α-cristobalite SiO2(101) with 4.9 single silanols per nm², band of the bend of OH bonded to Si (the higher in wavenumber of 2 such; one mode per cell) at the reacting site after the step O-HfI3* + NH3 → O-HfI2(NH2)* + HI (earlier: HfI4 binds at O-H and loses I as HI), 1.6 nm² cell by r²SCAN+rVV10 (remark: such values missed their lab check in r2SCAN+rVV10; the product may have lower forms) → harmonic wavenumber 1126 cm-1, harmonic wavenumber with D in place of H 833 cm-1
bare Cu(100), band of the Mo-O stretch of O bonded to Cu and Mo (one mode per cell) at the reacting site after the step MoO2Cl2 → MoO2Cl* + Cl*, 1.0 nm² cell by r²SCAN+rVV10 (remark: such values missed their lab check in r2SCAN+rVV10; the product may have lower forms) → harmonic wavenumber 853 cm-1
β-Si$_{3}$N$_{4}$(0001) surface terminated with 6.0 NH$_{2}$ and 6.0 NH per nm², band of the antisymmetric Si-N stretch of NH bonded to two Si (one mode per cell) at the reacting site after the step N-H* + MoF6 → N-MoF5* + HF, simulation cell of 1.5 nm² by rev-vdW-DF2 (remark: such values missed their lab check in r2SCAN+rVV10; other bonds also changed, which the equation doesn't show; the product may have lower forms; less sure, as it couples to atoms that were held) → harmonic wavenumber 916 cm-1
(001) face of silicon (2×1 structure, rest of the surface covered with H), band of the Ge-H stretch of GeH bonded to Ge and two Si (one mode per cell) at the reacting site after the step Ge2H6(g) → Ge2H5* + H* (at the two atoms of one dimer (bare Ge and bare Ge)), simulation cell of 2.4 nm² by r²SCAN+rVV10 (remark: the product may have lower forms) → harmonic wavenumber 2069 cm-1, anharmonic wavenumber (Morse estimate) 1988 cm-1, harmonic wavenumber with D in place of H 1473 cm-1
a-InGaZnO$_{4}$ with 6.9 surface OH sites per nm², band of the O-H stretch of weakly hydrogen-bonded OH bonded to Ga (one mode per cell) at the reacting site before the step O-H* + O-ZnEt* → (O)2Zn* + C2H6 (earlier: ZnEt2 binds at O-H and loses Et as C2H6), simulation cell of 1.2 nm² by rev-vdW-DF2 (remark: such values missed their lab check in r2SCAN+rVV10; one small patch, and a learned potential made the glass) → harmonic wavenumber 3663 cm-1
bixbyite indium sesquioxide, N-on-O substitution neighboring a Mo-on-In substitution, charge +2, C1 symmetry, local vibrational mode: the 3rd highest of 4 found about its light atoms, mostly of atoms other than the defect's N, in a phonon gap by HSE06 at r²SCAN's lattice (remark: its lab check passed, but had no case like this) → harmonic wavenumber 280 cm-1
bare Ru(0001), band of the rock of CH2 bonded to C and Zn (one mode per cell) at the reacting site before the step ZnEt* → Zn* + Et* (earlier: ZnEt2 dissociates at its bond to Et), 1.0 nm² cell by rev-vdW-DF2 (remark: such values missed their lab check in r2SCAN+rVV10) → harmonic wavenumber 596 cm-1
C (Fd-3m), As on C's site next to interstitial C, charge +2, C1 but nearly Cs symmetry, further mode above the host's phonon bands: the highest of 2, largest on a C with 4 C as neighbours by DFT (r2SCAN) → harmonic wavenumber 1405 cm-1
hydroxylated α-Al$_{2}$O$_{3}$(0001) (15.3 bridging OH/nm²), band of the Mo-Cl stretch of Cl bonded to Mo (mixed with the skeletal bend at Mo bonded to three Cl and two O; the higher in wavenumber of 2 such; 2 modes per cell) at the reacting site after the step O-MoCl4* + H2O → O-MoCl3(OH)* + HCl (earlier: MoCl5 binds at O-H and loses Cl as HCl), simulation cell of 1.4 nm² by rev-vdW-DF2 (remark: such values missed their lab check in r2SCAN+rVV10; the product may have lower forms; less sure, as it couples to atoms that were held) → harmonic wavenumber (intensity-weighted mean) 375 cm-1
hydroxylated (0001) face of La$_{2}$O$_{3}$ in the hexagonal phase with an areal density of 10.0 OH per nm², band of the O-H stretch of OH bonded to two La (one mode per cell) at the reacting site after the step O-H* + MoO2Cl2 → O-MoO2Cl* + HCl, simulation cell of 1.2 nm² by DFT-PBEsol (remark: such values missed their lab check in r2SCAN+rVV10; one of several forms of this termination; the product may have lower forms) → harmonic wavenumber 3711 cm-1
bare Ge(100), with buckled dimers (p(2×2)), band of the C-H stretch of CH3 bonded to N (the 2nd highest in wavenumber of 3 such; 2 modes per cell) at the reacting site after the step Hf(NMe2)4 → Hf(NMe2)3* + NMe2*, 1.3 nm² cell by r²SCAN+rVV10 (remark: the product may have lower forms) → harmonic wavenumber (intensity-weighted mean) 2896 cm-1, anharmonic wavenumber (Morse estimate) 2760 cm-1, harmonic wavenumber with D in place of H 2088 cm-1
ordered Hf$_{0.5}$Zr$_{0.5}$O$_{2}$ (Pc, monoclinic), H in an interstitial position neighboring a W-on-Hf substitution, polar orthorhombic phase, Hf and Zr in alternate (001) planes, charge -1, C1 symmetry, local vibrational mode: the 3rd highest of 3 by RPBE at r²SCAN's lattice → harmonic wavenumber 895 cm-1